Simulation summary

| compound | space group | method | remark | result |
|---|---|---|---|---|
| KIrGe | P4/nmm | r2SCAN | - | ΔEf -0.38 eV/atom |
| AmBa2IrO6 | Fm-3m | r2SCAN | - | shortest Ir–O bond length 1.99 Å; shortest Am–O bond length 2.22 Å; shortest Ba–O bond length 2.98 Å |
| Ca3O4Zn | P4/mmm | r2SCAN shifted to the HSE06 gap | - | zero-frequency electronic refractive index 1.91; high-frequency dielectric constant ε∞ 3.65; 589 nm refractive index 1.95; double refraction at long wavelengths 0.003; birefringence at 589 nm 0.000; Abbe number Vd 32 |
| Sc4Pd2Pt | R-3m | r2SCAN | - | imaginary part of the interband dielectric function at 3 eV 6.4; imaginary part of the interband dielectric function at 5 eV 12 |
| Cu6Zn6Zr | Immm | r2SCAN | - | width of the energy range where the principal components of Re ε differ in sign 0.00 eV; average interband ε₂ between 800 and 2500 nm 64 |
| BaCu4P2Sn | P4/mmm | r2SCAN | - | lightness in the CIE L*a*b* color space 71; a* (CIELAB colour) 1; CIE 1976 b* coordinate 13; C* 13 |
| UGe2 (uranium digermanide) | Cmmm | r2SCAN | - | mean atomic volume 21.2 Å³/atom |
| Be2CaRb2S4 | C2/m | r2SCAN | - | me* 0.65 m_0 |
| HfSi2Zr2 | P4/mbm | r2SCAN | metallic, and in good metals electrons carry most of the heat | Pugh's ductility index (B/G) 1.42; speed of longitudinal sound waves 6.06 km/s; transverse wave speed cT 3.65 km/s; average sound velocity 4.04 km/s; Debye characteristic temperature 455 K; κ_min 1.1 W/m·K |
| Ca2Ge3Ni4Si | P-4m2 | r2SCAN | - | ⟨q_Bader⟩(Ca) 1.39 e; ⟨q_Bader⟩(Ni) -0.48 e; ⟨q_Bader⟩(Ge) -0.31 e; ⟨q_Bader⟩(Si) 0.05 e |
| Ga3PdSr4 | Pmm2 | r2SCAN | - | real part of the relative permittivity at 633 nm -3.4; imaginary dielectric function ε2(633 nm) 10 |
| Na2BaTi2Si4O14 | Ima2 | r2SCAN | - | principal EFG component Vzz at the Ba site 13.7 ×10²¹ V/m²; EFG asymmetry parameter η at the Ba site 0.28; Ba quadrupolar coupling magnitude 78.3 MHz; highest nuclear quadrupole resonance frequency of barium 39.7 MHz |
| Ag2LaMg | Fm-3m | r2SCAN | - | σ_abs/V for a small spherical nanoparticle in water at λ = 400–700 nm 29 μm²/μm³; σ_abs/V for a small spherical nanoparticle in water at λ = 700–1350 nm 6.7 μm²/μm³ |
| Rh8Sb2Sn | Immm | r2SCAN | - | reflectance at 450 nm 62 %; reflectance at 550 nm 64 %; reflectance at 633 nm 68 %; reflectance at 650 nm 68 % |
| Au4Pd3Zr2 | C2/m | r2SCAN | - | principal EFG component Vzz at the Zr site -1.52 ×10²¹ V/m²; EFG asymmetry parameter η at the Zr site 0.36; Zr quadrupolar coupling magnitude 6.48 MHz; highest nuclear quadrupole resonance frequency of zirconium 1.90 MHz |
| SrRu4Bi12 | Im-3 | r2SCAN+rVV10 | - | unscreened plasma frequency 2.10 eV; RMS Fermi velocity 2.42 ×10⁵ m/s; ρ0 × λ 31.4 ×10⁻¹⁶ Ω m² |
| AgBa2Sn7 | P-4m2 | r2SCAN | - | ρλ figure of merit along the worst transport axis 170 ×10⁻¹⁶ Ω m² |
| Na4Zn2SnGe | Amm2 | r2SCAN | - | ΔEf -0.20 eV/atom |
| K2SnF6·H2O | Fddd | HSE06 | - | computed bandgap energy 6.47 eV |
| In3Pt2Sc3 | P-62m | r2SCAN | - | N_3d(EF) of Sc in states/(eV·Sc atom) 0.75; N_5d(EF) of Pt in states/(eV·Pt atom) 0.14; N_5s(EF) of In in states/(eV·In atom) 0.035; N_5p(EF) of In in states/(eV·In atom) 0.42 |
| Ca2O6SbSn | P2_1/m | r2SCAN | - | shortest Sn–O bond length 2.08 Å; shortest Sb–O bond length 2.09 Å; shortest Ca–O bond length 2.33 Å |
| schafarzikite-type NiO4Sb2 | - | r2SCAN+U | - | me* 0.97 m_0 |
| NdO4Os | Pna2_1 | r2SCAN | - | modulus of rigidity (G) 75.5 GPa; Young's modulus (Y) 198 GPa; Poisson's ratio 0.31; mass density 8.54 g/cm^3; hydrostatic bulk modulus 172 GPa; AU 0.59 |
| F6IrRb2 | P-3m1 | r2SCAN | - | me* 27.00 m_0 |